Computed values

Within r²SCAN+rVV10 on rescaled rev-vdW-DF2 geometries, a layer of atomic F on the (111) facet of Pd (10.1 at./nm² of F) (remark: the same calculation in rev-vdW-DF2 missed its lab check on pure metals; metastable, as a structure with a displaced host atom lies lower) is found to have an average F adsorption energy referenced to gaseous HF less half a H2 molecule, negative if exothermic of 0.63 eV.
Within rev-vdW-DF2, an atomic F adlayer on the Al-terminated NiAl(100) surface (4.5 at./nm² of F) (remark: this method missed its lab check on pure metals; the clean slab may be magnetic; metastable, as a structure with another adatom moved lies lower) is found to have an average F adsorption energy referenced to gaseous HF less half a H2 molecule, negative if exothermic of -2.09 eV.